Q: What does r2SCAN+D3(BJ) give for a neutral interstitial O atom in In$_7$GaSe$_7$S [Pm] (32-atom cell, from the pure elements)?
A: The formation enthalpy is -2.32 eV.

Task: estimate the DFT-HSE06 result for dizirconium silicide [P$\bar{6}$2m].
Answer: single-crystal elastic constant C33 198.9 GPa, single-crystal elastic constant C44 98.48 GPa, Poisson's ratio ν$_H$ in the Hill approximation 0.242, longitudinal sound velocity v$_l$ (polycrystalline) 6.481 km s⁻¹, polycrystalline shear wave velocity 3.781 km s⁻¹ and Debye temperature from elastic constants 462.7 K